Simulation summary

According to r²SCAN, O6 Ra3 Te1 (#14) has a net moment of 0.0 μB/atom.
According to r2SCAN, intrinsic part, bands filled at 300 K, In1 Sb1 Te4 (#12) has a spin Hall conductivity in r2SCAN with the spin along its own flow of 156 ħ/e S/cm and a spin Hall conductivity in r2SCAN of 176 ħ/e S/cm.
At the r²SCAN level, antifluorite Ir2P (100) shows a work function of 5.1 eV.
At the r2SCAN+rVV10 level, the (11-20) surface of ZnBeS2 (R3m) shows a surface energy of 0.7 J/m2.
At the r²SCAN level, Sc3SiCl3 (I4132) shows a net moment of 0.0 μB/atom.
According to r²SCAN, C2 N1 Nb3 (#194) has an energy of formation of -0.8 eV/atom.
According to r²SCAN, SrPb2Sn2 (Cmcm) has an energy of formation of -0.3 eV/atom.
At the r2SCAN+U level, Mn1 O3 Sr1 (211) (#221) (remark: may be polar) shows a surface energy of 2.0 J/m2.
According to r2SCAN+rVV10, Zn3GeP2Se2 (P-4m2) has a density of 4.82 g/cm³, an energy above competing phases of 25 meV/atom and a cohesive energy of 3.23 eV/atom.
In experiments on S2 Ta1 (hexagonal, P63/mmc), the density is 6.86 g/cm³. According to rev-vdW-DF2, S2 Ta1 (#160) has a density of 7.10 g/cm³, an energy above competing phases of 9 meV/atom and a states at Fermi level of 0.53 per eV per atom.
According to GGA-PBEsol, Cu1 La1 Si3 (#107) has an energy of formation of -0.5 eV/atom.
According to r²SCAN, Ge7 O16 Ti1 (#69) has a density of 5.95 g/cm³, an energy above competing phases of 15 meV/atom and a cohesive energy of 5.21 eV/atom.
At the r2SCAN, for the best-conducting or the mean polarisation level, Cu4 Ge1 Li2 Si1 (#123) shows an energy of the lowest plasmon for the best-conducting or the mean polarisation of 2.09 eV.
At the r2SCAN+U level, Fe1 O4 Sm1 Sr1 (010) (#39) shows a surface energy of 1.1 J/m2.
At the r²SCAN level, Ca2 Ir1 O4 (#189) shows a density of 6.65 g/cm³, an energy above competing phases of 44 meV/atom, a cohesive energy of 5.48 eV/atom and a states at Fermi level of 0.18 per eV per atom.
According to Meep, on r2SCAN+rVV10, Ir1 Te3 (#204) has a wire-grid extinction ratio at 365 nm of 32.2 dB and a wire-grid transmittance at 365 nm of 65 %.